Calculations on rhombohedral RhLa2Se in No. 166 with r²SCAN+SOC yield a formation energy of -1.47 eV/atom. With r²SCAN, we obtain for MnHgSeTe in Cm a formation energy of -0.47 eV/atom. With r²SCAN+D3(BJ)-ATM+SOC, we obtain for tetragonal CuAgZnPd in No. 99 a formation energy of -0.10 eV/atom. Calculations on tetragonal AlIn2PSb2 in No. 119 with MACE-MPA-0 (machine-learned potential) yield a formation energy of -0.15 eV/atom. With GGA-PBEsol, we obtain for orthorhombic strontium gallate in No. 62 a formation energy of -2.22 eV/atom. Calculations on orthorhombic ordered Mo1.5W0.5N in No. 25 with SevenNet-0 (machine-learned potential) yield a formation energy of -0.30 eV/atom. Calculations on cubic AgCu7P4 in No. 215 with HSE yield a formation energy of -0.03 eV/atom. With HSE, we obtain for tetragonal Al3IrLa in No. 107 a formation energy of -0.79 eV/atom.